Q: What does transition-state theory on rev-vdW-DF2//r2SCAN+rVV10 give for the reaction Ru(EtCp)2 → C14H17Ru* + H* (by C-H scission, and then H2O leaves to the gas; Ru(EtCp)2 = bis(ethylcyclopentadienyl)ruthenium) at a full inhibitor layer of pyridine (bound by pyridine → pyridine*; 1.9 per nm²), less one molecule per cell, on amorphous-like RuO$_{2}$ layer on Ru(0001) with 3.8 surface OH per nm² (modelling Ru's native oxide) (cell footprint 1.57 nm², gas pressure set to 10 Pa) (remark: not checked against measurements; its electronic state is in doubt; one patch of a glass that a learned potential made; with estimated vibrations)?
A: The Arrhenius desorption energy E$_{des}$ of the gaseous product, T = 250 °C is 0.74 eV and the lg(k$_{des}$/s⁻¹) for gaseous product desorption, T = 250 °C is 6.2.

Q: What does transition-state theory on ωB97M-V//r2SCAN+rVV10 give for the reaction [C8H17O3P]H* + Hf(NMe2)4 → [C8H17O3P]Hf(NMe2)3* + HNMe2 (Hf(NMe2)4 = tetrakis(dimethylamido)hafnium) at a full inhibitor layer of octylphosphonic acid (bound by OctPO3H2 + OH* → PC8H18O3* + H2O; 4.1 per nm²), less one molecule per cell, on amorphous SiO$_{2}$ with 4.1 OH/nm² (cell footprint 1.45 nm², gas pressure set to 10 Pa) (remark: not checked against measurements; one patch of a glass that a learned potential made; the reference layer relaxed to a lower form; the separated products may be too high; the slab has a lower form; with estimated vibrations)?
A: The Arrhenius desorption energy E$_{des}$ of the gaseous product, T = 250 °C is 0.58 eV and the lg(k$_{des}$/s⁻¹) for gaseous product desorption, T = 250 °C is 8.9.

Task: estimate the transition-state theory on HSE06-D3(BJ)//r2SCAN+rVV10 result for the reaction C3H9OSi* + H* → C3H10OSi at a full inhibitor layer of (dimethylamino)trimethylsilane (bound by SiMe3(NMe2) + H* → SiC3H9* + C2H7N; 2.8 per nm²) on wz-CoO(0001) with 5.7 bridging OH nm⁻², as a model of the native oxide on cobalt (1.40 nm² periodic slab model) (remark: r2SCAN+rVV10 missed its lab check on layers' densities and losses).
Answer: Arrhenius desorption energy E$_{des}$ of the gaseous product, T = 250 °C 1.27 eV and lg(k$_{des}$/s⁻¹) for gaseous product desorption, T = 250 °C 5.5

Task: estimate the transition-state theory on rev-vdW-DF2//r2SCAN+rVV10 result for the reaction F* + HfCl4 → Cl* + HfFCl3 at a full inhibitor layer of (dimethylamino)trimethylsilane (bound by SiMe3(NMe2) → SiMe3(NMe2)*; 0.9 per nm²) on F-terminated amorphous Al$_{2}$O$_{3}$ (7.2 F nm⁻²) (cell footprint 1.11 nm², gas pressure set to 10 Pa) (remark: not checked against measurements; one patch of a glass that a learned potential made; the slab has a lower form; with estimated vibrations).
Answer: Arrhenius desorption energy E$_{des}$ of the gaseous product, T = 250 °C 1.02 eV and lg(k$_{des}$/s⁻¹) for gaseous product desorption, T = 250 °C 7.9

Q: What does transition-state theory on optB88-vdW//r2SCAN+rVV10 give for the reaction Ru(EtCp)* + H2 → RuH* + EtCpH on amorphous WO3 with 4.1 OH per nm² (a model of tungsten's native oxide), carrying the product of O-H* + Ru(EtCp)(dmpd) → O-Ru(EtCp)* + Hdmpd (cell footprint 1.46 nm², gas pressure set to 10 Pa) (remark: not checked against measurements; a structure isn't fully relaxed; one patch of a glass that a learned potential made; the precursor's own reaction is doubtful; with estimated vibrations)?
A: The Arrhenius desorption energy E$_{des}$ of the gaseous product, T = 250 °C is 3.35 eV and the lg(k$_{des}$/s⁻¹) for gaseous product desorption, T = 250 °C is -13.3.

Q: What does transition-state theory on ωB97M-V//r2SCAN+rVV10 give for the reaction N-H* + Ru(acac)2(CO)2 → N-Ru(acac)(CO)2* + Hacac (Ru(acac)2(CO)2 = bis(acetylacetonato)dicarbonylruthenium) on a-Si$_{3}$N$_{4}$ with 4.3 NH$_{2}$/nm² and 4.3 NH/nm² (cell footprint 2.33 nm², gas pressure set to 10 Pa) (remark: not checked against measurements; its edge-sharing tetrahedra may be unusually reactive; one patch of a glass that a learned potential made; the slab has a lower form)?
A: The Arrhenius desorption energy E$_{des}$ of the gaseous product, T = 250 °C is 1.15 eV and the lg(k$_{des}$/s⁻¹) for gaseous product desorption, T = 250 °C is 8.7.

Q: What does transition-state theory on optB88-vdW//r2SCAN+rVV10 give for the reaction C8H20NSi* + H2 → SiMe2(nBu)(NMe2) + H* at a full inhibitor layer of butyl(dimethylamino)dimethylsilane (bound by SiMe2(nBu)(NMe2) → SiC8H20N* + ½ H2; 2.0 per nm²) on bare Mo(110) surface (cell footprint 1.54 nm², gas pressure set to 10 Pa) (remark: r2SCAN+rVV10 missed its lab check on layers' densities and losses)?
A: The Arrhenius desorption energy E$_{des}$ of the gaseous product, T = 250 °C is 1.20 eV and the lg(k$_{des}$/s⁻¹) for gaseous product desorption, T = 250 °C is 8.1.

Q: What does transition-state theory on HSE06-D3(BJ)//r2SCAN+rVV10 give for the reaction C6H15OSi* + H2O → C6H16OSi + OH* at a full inhibitor layer of butyl(dimethylamino)dimethylsilane (bound by SiMe2(nBu)(NMe2) + H* → SiC6H15* + C2H7N; 2.5 per nm²) on amorphous HfO2 with 6.7 OH per nm² (1.19 nm² cell, gas at 10 Pa) (remark: r2SCAN+rVV10 missed its lab check on layers' densities and losses; one patch of a glass that a learned potential made; other bonds change too)?
A: The Arrhenius desorption energy E$_{des}$ of the gaseous product, T = 250 °C is 1.21 eV and the lg(k$_{des}$/s⁻¹) for gaseous product desorption, T = 250 °C is 8.0.

Q: What does transition-state theory on rev-vdW-DF2//r2SCAN+rVV10 give for the reaction C2H3O2* + H2O → AcOH + OH* at a full inhibitor layer of acetic acid (bound by AcOH → C2H3O2* + ½ H2; 7.2 per nm²) on bare Pt(111) surface (cell footprint 1.67 nm², gas pressure set to 10 Pa) (remark: r2SCAN+rVV10 missed its lab check on layers' densities and losses)?
A: The Arrhenius desorption energy E$_{des}$ of the gaseous product, T = 250 °C is 1.00 eV and the lg(k$_{des}$/s⁻¹) for gaseous product desorption, T = 250 °C is 7.4.

Q: What does transition-state theory on HSE06-D3(BJ)//r2SCAN+rVV10 give for the reaction O-H* + Hf(MeCp)2Me(OMe) → O-Hf(MeCp)2(OMe)* + CH4 (Hf(MeCp)2Me(OMe) = methoxo(methyl)bis(methylcyclopentadienyl)hafnium) on OH/4H-SiC(0001) (one OH on every first-layer Si) (cell footprint 0.98 nm², gas pressure set to 10 Pa) (remark: not checked against measurements; on the hexagonally stacked one of this polytype's two terraces)?
A: The Arrhenius desorption energy E$_{des}$ of the gaseous product, T = 250 °C is 0.09 eV and the lg(k$_{des}$/s⁻¹) for gaseous product desorption, T = 250 °C is 12.5.

Q: What does transition-state theory on r2SCAN+rVV10 give for the reaction C4H11O3Si* + H2O → Si(nBu)(OH)3 + OH* at a full inhibitor layer of butyltrihydroxysilane (bound by Si(nBu)(OH)3 → SiC4H11O3* + ½ H2; 5.4 per nm²) on bare Cu(111) surface (cell footprint 1.48 nm², gas pressure set to 10 Pa) (remark: this method missed its lab check on layers' densities and losses)?
A: The Arrhenius desorption energy E$_{des}$ of the gaseous product, T = 250 °C is 1.17 eV, the log10 of the frequency factor for desorption of the gaseous product in s⁻¹ at 250 °C is 21.3 and the lg(k$_{des}$/s⁻¹) for gaseous product desorption, T = 250 °C is 10.1.

Q: What does transition-state theory on optB88-vdW//r2SCAN+rVV10 give for the reaction C6H6N* + H2O → aniline + OH* at a full inhibitor layer of aniline (bound by aniline → C6H6N* + H*; 4.5 per nm²) on bare C54-TiSi2(001) (1.57 nm² cell, gas at 10 Pa) (remark: r2SCAN+rVV10 missed its lab check on layers' densities and losses; the slab has a lower form)?
A: The Arrhenius desorption energy E$_{des}$ of the gaseous product, T = 250 °C is 1.60 eV and the lg(k$_{des}$/s⁻¹) for gaseous product desorption, T = 250 °C is 2.9.

Task: estimate the transition-state theory on optB88-vdW//r2SCAN+rVV10 result for the reaction F* + Hf(NEtMe)4 → NEtMe* + HfF(NEtMe)3 (Hf(NEtMe)4 = tetrakis(ethylmethylamido)hafnium) on TiN(111) with F adsorbed at full coverage in the would-be N positions of the next layer (cell footprint 0.93 nm², gas pressure set to 10 Pa) (remark: not checked against measurements).
Answer: Arrhenius desorption energy E$_{des}$ of the gaseous product, T = 250 °C 1.00 eV and lg(k$_{des}$/s⁻¹) for gaseous product desorption, T = 250 °C 8.5

Task: estimate the transition-state theory on HSE06-D3(BJ)//r2SCAN+rVV10 result for the reaction [C4H10O3P]* + Ru(tmm)(CO)3 → [C4H10O3P]Ru(tmm)(CO)2* + CO (Ru(tmm)(CO)3 = tricarbonyl(trimethylenemethane)ruthenium) at a full inhibitor layer of butylphosphonic acid (bound by BuPO3H2 + OH* → PC4H10O3* + H2O; 3.4 per nm²), less one molecule per cell, on amorphous MoO$_{3}$ with an OH density of 4.1 nm⁻², as a model of native Mo oxide (cell footprint 1.46 nm², gas pressure set to 10 Pa) (remark: not checked against measurements; its electronic state is in doubt; may be too low, as electrons probably enter the slab's coarsely sampled conduction band; one patch of a glass that a learned potential made; the reference layer relaxed to a lower form; with estimated vibrations).
Answer: Arrhenius desorption energy E$_{des}$ of the gaseous product, T = 250 °C 0.23 eV and lg(k$_{des}$/s⁻¹) for gaseous product desorption, T = 250 °C 12.0

Q: What does transition-state theory on r2SCAN+rVV10 give for the reaction [C6H6N]* + Hf(NMe2)4 → NMe2* + [C6H6N]Hf(NMe2)3 (Hf(NMe2)4 = tetrakis(dimethylamido)hafnium) at a full inhibitor layer of aniline (bound by aniline + OH* → C6H6N* + H2O; 4.9 per nm²), less one molecule per cell, on wurtzite-phase ZnO(0001) hydroxylated to a coverage of 5.6 bridge-bonded OH per nm² (cell footprint 1.44 nm², gas pressure set to 10 Pa) (remark: not checked against measurements; a surface atom is drawn up, over an unknown barrier; in the adsorbed product the ligand only bridges to the surface; other bonds change too; the polar slab has an unscreened field; with estimated vibrations)?
A: The Arrhenius desorption energy E$_{des}$ of the gaseous product, T = 250 °C is 1.74 eV, the log10 of the frequency factor for desorption of the gaseous product in s⁻¹ at 250 °C is 23.3 and the lg(k$_{des}$/s⁻¹) for gaseous product desorption, T = 250 °C is 6.5.

Q: What does transition-state theory on optB88-vdW//r2SCAN+rVV10 give for the reaction [C2H6N]* + WF6 → F* + [C2H6N]WF5 at a full inhibitor layer of bis(dimethylamino)dimethylsilane (bound by SiMe2(NMe2)2 → SiC4H12N* + C2H6N*; 1.3 per nm²) on bare W(110) surface (cell footprint 1.48 nm², gas pressure set to 10 Pa) (remark: not checked against measurements; other bonds change too; with estimated vibrations)?
A: The Arrhenius desorption energy E$_{des}$ of the gaseous product, T = 400 °C is 1.02 eV and the lg(k$_{des}$/s⁻¹) for gaseous product desorption, T = 400 °C is 12.0.

Task: estimate the transition-state theory on optB88-vdW//r2SCAN+rVV10 result for the reaction Si-H* + MoO2Cl2 → Si-MoO2Cl* + HCl (with one of its O inserted into a bond of the surface) on Si(100)-(2×1), with one H on each dimer atom (1.18 nm² cell, gas at 10 Pa) (remark: not checked against measurements; a lower, reacted state exists; a structure isn't fully relaxed; other bonds change too; with estimated vibrations).
Answer: Arrhenius desorption energy E$_{des}$ of the gaseous product, T = 250 °C 0.42 eV and lg(k$_{des}$/s⁻¹) for gaseous product desorption, T = 250 °C 10.4

Q: What does transition-state theory on HSE06-D3(BJ)//r2SCAN+rVV10 give for the reaction Ge-H* + HfCl4 → Ge-Cl* + HfHCl3 on 2×1-reconstructed Ge(100) with both atoms of each dimer terminated by one H apiece (cell footprint 1.28 nm², gas pressure set to 10 Pa) (remark: not checked against measurements)?
A: The Arrhenius desorption energy E$_{des}$ of the gaseous product, T = 250 °C is 0.84 eV and the lg(k$_{des}$/s⁻¹) for gaseous product desorption, T = 250 °C is 9.4.

Task: estimate the transition-state theory on rev-vdW-DF2//r2SCAN+rVV10 result for the reaction CH3O3S* + H2O → MeSO3H + OH* at a full inhibitor layer of methanesulfonic acid (bound by MeSO3H → CH3SO3* + ½ H2; 5.7 per nm²) on bare Ru(0001) surface (cell footprint 1.57 nm², gas pressure set to 10 Pa) (remark: r2SCAN+rVV10 missed its lab check on layers' densities and losses; the reference surface relaxed to a lower form).
Answer: Arrhenius desorption energy E$_{des}$ of the gaseous product, T = 250 °C 0.99 eV and lg(k$_{des}$/s⁻¹) for gaseous product desorption, T = 250 °C 7.1

Task: estimate the transition-state theory on ωB97M-V//r2SCAN+rVV10 result for the reaction Ru(acac)(CO)2* + H2 → RuH(CO)2* + Hacac on AlN(0001), with NH2 on three in four of the top Al atoms and NH3 on the rest, carrying the product of N-H* + Ru(acac)2(CO)2 → N-Ru(acac)(CO)2* + Hacac (cell footprint 1.00 nm², gas pressure set to 10 Pa) (remark: not checked against measurements; the polar slab has an unscreened field; the precursor's own reaction is doubtful).
Answer: Arrhenius desorption energy E$_{des}$ of the gaseous product, T = 250 °C 0.75 eV and lg(k$_{des}$/s⁻¹) for gaseous product desorption, T = 250 °C 9.6

Q: What does transition-state theory on r2SCAN+rVV10 give for the reaction Ru(tmm)(CO)3 → Ru(tmm)(CO)2* + CO (Ru(tmm)(CO)3 = tricarbonyl(trimethylenemethane)ruthenium) on hydroxylated rutile SnO$_{2}$(110), with 4.7 terminal OH and 4.7 bridging OH per nm² (cell footprint 1.29 nm², gas pressure set to 10 Pa) (remark: not checked against measurements; sensitive to the slab's thickness; with estimated vibrations)?
A: The Arrhenius desorption energy E$_{des}$ of the gaseous product, T = 250 °C is 0.17 eV, the log10 of the frequency factor for desorption of the gaseous product in s⁻¹ at 250 °C is 13.2 and the lg(k$_{des}$/s⁻¹) for gaseous product desorption, T = 250 °C is 11.5.

Task: estimate the transition-state theory on optB88-vdW//r2SCAN+rVV10 result for the reaction Ru(EtCp)* + H2 → RuH* + EtCpH on Cu2O(100) with 5.6 bridging OH per nm² (a model of copper's native oxide), carrying the product of O-H* + Ru(EtCp)(dmpd) → O-Ru(EtCp)* + Hdmpd (1.43 nm² cell, gas at 10 Pa) (remark: not checked against measurements; the precursor's own reaction is doubtful).
Answer: Arrhenius desorption energy E$_{des}$ of the gaseous product, T = 250 °C 2.61 eV and lg(k$_{des}$/s⁻¹) for gaseous product desorption, T = 250 °C -5.3